Calculated properties

## K₃Bi₂PuS₆ (space group C2/m)
r²SCAN+rVV10 shifted to the HSE06 gap results
index of refraction at 589 nm for light polarized perpendicular to the ab-plane: 2.29
n (E ∥ a, λ = 589 nm): 2.50
refractive index n along [010] at λ = 589 nm: 2.51

## K3In3RuO8 (space group R-3m)
DFT-r2SCAN results
in-plane (ab) electron effective mass: 5.9 m₀

## MgCu₉In₂ (space group R3̄m)
DFT-r2SCAN results
density of states at the Fermi level: 0.37 per eV per atom

## NiIr₂Ge₃ (space group R3̄c)
DFT-r2SCAN results
density of states at the Fermi level: 0.39 per eV per atom

## Ta5VRh2 (space group P-4m2)
DFT-r2SCAN results
density of states at the Fermi level: 0.42 per eV per atom

## Ca2PdZn6 (space group P-3m1)
DFT-r2SCAN results
E_f: -0.35 eV atom⁻¹

## Li7H5O (space group Cmcm)
DFT-HSE06 results
calculated min. direct gap: 4.77 eV
bandgap calculated with spin–orbit coupling (SOC): 4.67 eV

## TiTaCrMn (space group F4̄3m)
DFT-r2SCAN results
E_f: -0.01 eV atom⁻¹

## Ca2MnTcN4 (space group Pmmn)
DFT-r2SCAN results
electron band mass: 0.85 m₀

## YMnAl₅ (space group P4/mmm)
DFT-r2SCAN results
magnetic moment: 0.00 μB/atom

## C8H6AgNO2 (space group P21/c)
r²SCAN+rVV10 results
V/N: 9.7 A^3/atom

## Y5GaBi2 (space group Pnma)
r²SCAN+rVV10 results
distance between the nearest yttrium and gallium atoms: 2.89 Å
distance between the nearest yttrium and bismuth atoms: 3.17 Å